Computed values

At the harmonic transition-state theory on r2SCAN+rVV10//rev-vdW-DF2 level, the reaction Ir(MeCp)(cod)* → Ir(cod)* + (MeCp)* on Ir(211) precovered with 5.5 H per nm² (1.82 nm² cell, cod: 1,5-cyclooctadiene) (remark: the same calculation in rev-vdW-DF2 missed its lab check on clean surfaces' barriers; an adsorbate's ring lies on the surface, and has nearly left its metal; may be too fast, as any rise to the separated fragments isn't counted) shows a base-10 logarithm of the forward reaction rate constant in s⁻¹ at 200 °C of 12.4, a base-10 logarithm of the forward reaction rate constant in s⁻¹ at 300 °C of 12.4 and a base-10 logarithm of the forward reaction rate constant in s⁻¹ at 400 °C of 12.4.

At the harmonic transition-state theory on optB88-vdW//rev-vdW-DF2 level, the reaction ZrCp2Cl2* + H* → ZrCp2Cl* + HCl* on Al-terminated D023-ZrAl3(110) (remark: the same calculation in rev-vdW-DF2 missed its lab check on barriers; the path's real top is probably higher; only an estimate, as no saddle converged) shows a log10 of the forward reaction rate per site in s⁻¹ at unit coverages and 200 °C of -4.7, a log10 of the forward reaction rate per site in s⁻¹ at unit coverages and 300 °C of -1.5, a log10 of the forward reaction rate per site in s⁻¹ at unit coverages and 400 °C of 0.7 and a log₁₀(k_−1/s⁻¹), reverse step, per site with θ = 1 for each reacting adsorbate, T = 300 °C of 9.1.

According to harmonic transition-state theory on optB88-vdW//rev-vdW-DF2, the reaction C2H2* → 2 CH* on Al/Cu-terminated η2-CuAl(001) (axes b < c < a) (remark: the same calculation in rev-vdW-DF2 missed its lab check on barriers) has a base-10 logarithm of the forward reaction rate constant in s⁻¹ at 200 °C of -10.4, a base-10 logarithm of the forward reaction rate constant in s⁻¹ at 300 °C of -6.4, a base-10 logarithm of the forward reaction rate constant in s⁻¹ at 400 °C of -3.5, a log₁₀(k_−1/s⁻¹), reverse step, per site with θ = 1 for each reacting adsorbate, T = 300 °C of -3.5 and a log10 of the reactive sticking coefficient at 300 °C of -4.4.

At the harmonic transition-state theory on RPBE//rev-vdW-DF2 level, AlH₂I* → AlHI* + H* on Al/Cu-terminated θ-CuAl₂(101) shows a base-10 logarithm of the forward reaction rate constant in s⁻¹ at 200 °C of 11.3, a base-10 logarithm of the forward reaction rate constant in s⁻¹ at 300 °C of 11.6, a base-10 logarithm of the forward reaction rate constant in s⁻¹ at 400 °C of 11.8, a log₁₀(k_−1/s⁻¹), reverse step, per site with θ = 1 for each reacting adsorbate, T = 300 °C of 9.4 and a log10 of the reactive sticking coefficient at 300 °C of 0.0.

According to harmonic transition-state theory on r2SCAN+rVV10//rev-vdW-DF2, the reaction MoO(Cp)* → MoO* + (Cp)* on Mo(321) (remark: the same calculation in rev-vdW-DF2 missed its lab check on barriers; an adsorbate's ring lies on the surface, and has nearly left its metal) has a base-10 logarithm of the forward reaction rate constant in s⁻¹ at 200 °C of 8.2, a base-10 logarithm of the forward reaction rate constant in s⁻¹ at 300 °C of 9.0 and a base-10 logarithm of the forward reaction rate constant in s⁻¹ at 400 °C of 9.6.

At the harmonic transition-state theory on optB88-vdW//rev-vdW-DF2 level, the reaction Ru(CH2CHCHCH2)(PhEt)* → Ru(CH2CHCHCH)(PhEt)* + H* on Ru(0001) precovered with 7.5 O per nm² (1.59 nm² cell, PhEt: ethylbenzene) (remark: the same calculation in rev-vdW-DF2 missed its lab check on clean surfaces' barriers; an adsorbate's ring lies on the surface, and has nearly left its metal; an adsorbed state may be short-lived; the barrier may be far too high, as the path may not begin at the reactant's lowest pose; may be too fast, as any rise to the separated fragments isn't counted) shows a base-10 logarithm of the forward reaction rate constant in s⁻¹ at 200 °C of 4.5, a base-10 logarithm of the forward reaction rate constant in s⁻¹ at 300 °C of 5.9 and a base-10 logarithm of the forward reaction rate constant in s⁻¹ at 400 °C of 7.0.

According to harmonic transition-state theory on rev-vdW-DF2, bond scission in RhCl(CO)₂* to give RhCl(CO)* and CO* on Rh(111) with a pre-existing C₂H₅ adlayer of density 5.0 nm⁻² (simulation cell of 1.01 nm² in the surface plane) (remark: this method missed its lab check on clean surfaces' barriers; the layer rearranges into a higher form than its reference, and a lower one may exist; the saddle has no imaginary mode on a rigid slab; may be too fast, as any rise to the separated fragments isn't counted) has a base-10 logarithm of the forward reaction rate constant in s⁻¹ at 200 °C of 12.2, a base-10 logarithm of the forward reaction rate constant in s⁻¹ at 300 °C of 12.3 and a base-10 logarithm of the forward reaction rate constant in s⁻¹ at 400 °C of 12.3.

According to harmonic transition-state theory on r2SCAN+rVV10//rev-vdW-DF2, the dissociation AlI₃* → AlI₂* + I* on the mixed Al/Ni-terminated NiAl(110) surface precovered with 2.4 dmap per nm² (1.64 nm² cell, dmap: 1-dimethylamino-2-propoxide) (remark: the same calculation in rev-vdW-DF2 missed its lab check on clean surfaces' barriers; it may split as it lands; the layer has a lower arrangement that the search missed; the saddle has no imaginary mode on a rigid slab; may be too fast, as any rise to the separated fragments isn't counted) has a base-10 logarithm of the forward reaction rate constant in s⁻¹ at 200 °C of 7.9, a base-10 logarithm of the forward reaction rate constant in s⁻¹ at 300 °C of 8.7 and a base-10 logarithm of the forward reaction rate constant in s⁻¹ at 400 °C of 9.2.

At the harmonic transition-state theory on RPBE//rev-vdW-DF2 level, the reaction Co(cyclo[C(CHCH3)CHCHCHCH])(EtCp)* → Co(EtCp)* + cyclo[C(CHCH3)CHCHCHCH]* on Si-terminated CoSi2(111) precovered with 16.1 Si per nm² (1.49 nm² cell) (remark: DFT didn't follow the whole path) shows a base-10 logarithm of the forward reaction rate constant in s⁻¹ at 200 °C of -4.1, a base-10 logarithm of the forward reaction rate constant in s⁻¹ at 300 °C of -0.9, a base-10 logarithm of the forward reaction rate constant in s⁻¹ at 400 °C of 1.3 and a log₁₀(k_−1/s⁻¹), reverse step, per site with θ = 1 for each reacting adsorbate, T = 300 °C of -9.8.

According to harmonic transition-state theory on RPBE//rev-vdW-DF2, *Al(C₂H₅)₃F + *RuF₄ → *Al(C₂H₅)₂F + *Ru(C₂H₅)F₄ on the mixed Al/Ru-terminated RuAl(110) surface (remark: a bond is so stretched that an adsorbate may be little more than its pieces; the barrier may be far too high, as the path may not begin at the reactant's lowest pose; the path's real top is probably higher; only an estimate, as no saddle converged; further bonds break past the saddle) has a log10 of the forward reaction rate per site in s⁻¹ at unit coverages and 200 °C of -7.5, a log10 of the forward reaction rate per site in s⁻¹ at unit coverages and 300 °C of -3.7 and a log10 of the forward reaction rate per site in s⁻¹ at unit coverages and 400 °C of -1.1.

At the harmonic transition-state theory on optB88-vdW//rev-vdW-DF2 level, the TiSi₂(131) surface step CH₂CH(ad) → C₂H₂(ad) + H(ad) (Strukturbericht C54, Si/Ti-terminated, cell edges a < b < c) (remark: the same calculation in rev-vdW-DF2 missed its lab check on barriers) shows a base-10 logarithm of the forward reaction rate constant in s⁻¹ at 200 °C of 6.2, a base-10 logarithm of the forward reaction rate constant in s⁻¹ at 300 °C of 7.4, a base-10 logarithm of the forward reaction rate constant in s⁻¹ at 400 °C of 8.2 and a log₁₀(k_−1/s⁻¹), reverse step, per site with θ = 1 for each reacting adsorbate, T = 300 °C of 8.0.

At the harmonic transition-state theory on rev-vdW-DF2 level, the reaction AlH3(N(CH3)3)* → AlH2(N(CH3)3)* + H* on Al-terminated Al3Ti(110) precovered with 17.9 Ti per nm² (simulation cell of 1.4 nm² in the surface plane) (remark: this method missed its lab check on clean surfaces' barriers; the program warned about an electronic state; an adsorbed state may be short-lived; it may split as it lands; the surface itself rearranges; may be too fast, as any rise to the separated fragments isn't counted) shows a base-10 logarithm of the forward reaction rate constant in s⁻¹ at 200 °C of 12.8, a base-10 logarithm of the forward reaction rate constant in s⁻¹ at 300 °C of 12.9 and a base-10 logarithm of the forward reaction rate constant in s⁻¹ at 400 °C of 12.9.

At the harmonic transition-state theory on RPBE//rev-vdW-DF2 level, the surface dissociation step HfH(NH₂)Cl₂* + * → Hf(NH₂)Cl₂* + H* on Hf/N-terminated HfN(100) shows a base-10 logarithm of the forward reaction rate constant in s⁻¹ at 200 °C of -2.0, a base-10 logarithm of the forward reaction rate constant in s⁻¹ at 300 °C of 0.7, a base-10 logarithm of the forward reaction rate constant in s⁻¹ at 400 °C of 2.7 and a log₁₀(k_−1/s⁻¹), reverse step, per site with θ = 1 for each reacting adsorbate, T = 300 °C of 8.6.

At the harmonic transition-state theory on RPBE//rev-vdW-DF2 level, the MoSi₂(110) surface step SiCl₂(a) → SiCl(a) + Cl(a) (tetragonal phase, Mo/Si-terminated) shows a base-10 logarithm of the forward reaction rate constant in s⁻¹ at 200 °C of 11.2, a base-10 logarithm of the forward reaction rate constant in s⁻¹ at 300 °C of 11.5, a base-10 logarithm of the forward reaction rate constant in s⁻¹ at 400 °C of 11.7, a log₁₀(k_−1/s⁻¹), reverse step, per site with θ = 1 for each reacting adsorbate, T = 300 °C of 7.7 and a log10 of the reactive sticking coefficient at 300 °C of 0.0.

According to harmonic transition-state theory on rev-vdW-DF2, the reaction CH3NC* → CH3N* + C* on Sc/Si-terminated ScSi(010) (axes c < a < b) (remark: this method missed its lab check on barriers) has a base-10 logarithm of the forward reaction rate constant in s⁻¹ at 200 °C of 0.1, a base-10 logarithm of the forward reaction rate constant in s⁻¹ at 300 °C of 2.3, a base-10 logarithm of the forward reaction rate constant in s⁻¹ at 400 °C of 3.8 and a log₁₀(k_−1/s⁻¹), reverse step, per site with θ = 1 for each reacting adsorbate, T = 300 °C of 7.2.

According to harmonic transition-state theory on optB88-vdW//rev-vdW-DF2, surface decomposition of CH₃CHCH* to CH₃CCH* + H* on the Al termination of Ni₂Al₃(101̄1) (remark: the same calculation in rev-vdW-DF2 missed its lab check on barriers) has a base-10 logarithm of the forward reaction rate constant in s⁻¹ at 200 °C of 8.6, a base-10 logarithm of the forward reaction rate constant in s⁻¹ at 300 °C of 9.4, a base-10 logarithm of the forward reaction rate constant in s⁻¹ at 400 °C of 10.0 and a log₁₀(k_−1/s⁻¹), reverse step, per site with θ = 1 for each reacting adsorbate, T = 300 °C of 4.8.